According to binary-encounter-Bethe (BEB) theory on G0W0 levels//ωB97X-D3(BJ), gaseous SeCl (name: selenium monochloride) (remark: not checked against measurements) has an electron-impact TICS at 10 eV of 0.112 Å², an electron-impact TICS at 12 eV of 0.631 Å², an electron-impact TICS at 15 eV of 1.75 Å², an electron-impact TICS at 20 eV of 3.71 Å², an electron-impact TICS at 30 eV of 6.11 Å² and an electron-impact TICS at 50 eV of 7.71 Å².
At the binary-encounter-Bethe (BEB) theory on G0W0 levels//ωB97X-D3(BJ) level, gaseous GeHCl (name: chlorogermylene) (remark: not checked against measurements) shows an electron-impact TICS at 10 eV of 0.0579 Å², an electron-impact TICS at 12 eV of 0.474 Å², an electron-impact TICS at 15 eV of 1.84 Å², an electron-impact TICS at 20 eV of 3.87 Å², an electron-impact TICS at 30 eV of 6.33 Å² and an electron-impact TICS at 50 eV of 7.83 Å².
At the binary-encounter-Bethe (BEB) theory on G0W0 levels//ωB97X-D3(BJ) level, gaseous 1,2,4,5-C6H2F4 (name: 1,2,4,5-tetrafluorobenzene) (remark: not checked against measurements) shows an electron-impact TICS at 10 eV of 0.0428 Å², an electron-impact TICS at 12 eV of 0.441 Å², an electron-impact TICS at 15 eV of 1.22 Å², an electron-impact TICS at 20 eV of 3.42 Å², an electron-impact TICS at 30 eV of 8.10 Å² and an electron-impact TICS at 50 eV of 13.0 Å².
According to binary-encounter-Bethe (BEB) theory on G0W0 levels//ωB97X-D3(BJ), gaseous SiHCl2 (name: dichlorosilyl radical) (remark: not checked against measurements) has an electron-impact TICS at 10 eV of 0.0860 Å², an electron-impact TICS at 12 eV of 0.308 Å², an electron-impact TICS at 15 eV of 1.55 Å², an electron-impact TICS at 20 eV of 4.20 Å², an electron-impact TICS at 30 eV of 7.65 Å² and an electron-impact TICS at 50 eV of 10.1 Å².
According to binary-encounter-Bethe (BEB) theory on G0W0 levels//ωB97X-D3(BJ), gaseous AlH(OH) (name: hydrido(hydroxo)aluminium) (remark: not checked against measurements) has an electron-impact TICS at 10 eV of 0.302 Å², an electron-impact TICS at 12 eV of 0.602 Å², an electron-impact TICS at 15 eV of 1.43 Å², an electron-impact TICS at 20 eV of 2.77 Å², an electron-impact TICS at 30 eV of 4.42 Å² and an electron-impact TICS at 50 eV of 5.58 Å².
According to binary-encounter-Bethe (BEB) theory on G0W0 levels//ωB97X-D3(BJ), gaseous PCl2(NHtBu) (name: (tert-butylamino)dichlorophosphine) (remark: not checked against measurements) has an electron-impact TICS at 10 eV of 0.0557 Å², an electron-impact TICS at 12 eV of 0.732 Å², an electron-impact TICS at 15 eV of 3.28 Å², an electron-impact TICS at 20 eV of 8.83 Å², an electron-impact TICS at 30 eV of 16.7 Å² and an electron-impact TICS at 50 eV of 23.0 Å².
According to binary-encounter-Bethe (BEB) theory on Hartree-Fock orbitals with an ωB97M-V threshold, gaseous Cr(OAc)3 (name: tris(acetato)chromium) (remark: not checked against measurements) has an electron-impact TICS at 10 eV of 0.00704 Å², an electron-impact TICS at 12 eV of 0.0602 Å², an electron-impact TICS at 15 eV of 0.827 Å², an electron-impact TICS at 20 eV of 4.46 Å², an electron-impact TICS at 30 eV of 11.7 Å² and an electron-impact TICS at 50 eV of 18.9 Å².
At the binary-encounter-Bethe (BEB) theory on G0W0 levels//ωB97X-D3(BJ) level, gaseous InF(NH2) (name: amidofluoroindium) (remark: not checked against measurements) shows an electron-impact TICS at 10 eV of 0.0963 Å², an electron-impact TICS at 12 eV of 0.452 Å², an electron-impact TICS at 15 eV of 1.26 Å², an electron-impact TICS at 20 eV of 2.85 Å², an electron-impact TICS at 30 eV of 5.14 Å² and an electron-impact TICS at 50 eV of 7.49 Å².
According to binary-encounter-Bethe (BEB) theory on G0W0 levels//ωB97X-D3(BJ), gaseous SbH2(NMe2) (name: (dimethylamido)dihydridoantimony) (remark: not checked against measurements) has an electron-impact TICS at 10 eV of 0.324 Å², an electron-impact TICS at 12 eV of 1.11 Å², an electron-impact TICS at 15 eV of 2.86 Å², an electron-impact TICS at 20 eV of 6.16 Å², an electron-impact TICS at 30 eV of 10.6 Å² and an electron-impact TICS at 50 eV of 13.8 Å².
At the binary-encounter-Bethe (BEB) theory on G0W0 levels//ωB97X-D3(BJ) level, gaseous SiMeI2 (name: diiodo(methyl)silicon) (remark: not checked against measurements) shows an electron-impact TICS at 10 eV of 0.377 Å², an electron-impact TICS at 12 eV of 2.12 Å², an electron-impact TICS at 15 eV of 5.28 Å², an electron-impact TICS at 20 eV of 9.83 Å², an electron-impact TICS at 30 eV of 15.1 Å² and an electron-impact TICS at 50 eV of 17.9 Å².
According to binary-encounter-Bethe (BEB) theory on G0W0 levels//ωB97X-D3(BJ), gaseous RhOBr2 (name: dibromooxorhodium) (remark: not checked against measurements) has an electron-impact TICS at 10 eV of 0.000843 Å², an electron-impact TICS at 12 eV of 0.602 Å², an electron-impact TICS at 15 eV of 2.71 Å², an electron-impact TICS at 20 eV of 6.17 Å², an electron-impact TICS at 30 eV of 10.6 Å² and an electron-impact TICS at 50 eV of 14.1 Å².
At the binary-encounter-Bethe (BEB) theory on G0W0 levels//ωB97X-D3(BJ) level, gaseous SiF3(NEt2) (name: (diethylamino)trifluorosilane) (remark: not checked against measurements) shows an electron-impact TICS at 10 eV of 0.0504 Å², an electron-impact TICS at 12 eV of 0.288 Å², an electron-impact TICS at 15 eV of 1.19 Å², an electron-impact TICS at 20 eV of 4.61 Å², an electron-impact TICS at 30 eV of 10.8 Å² and an electron-impact TICS at 50 eV of 16.6 Å².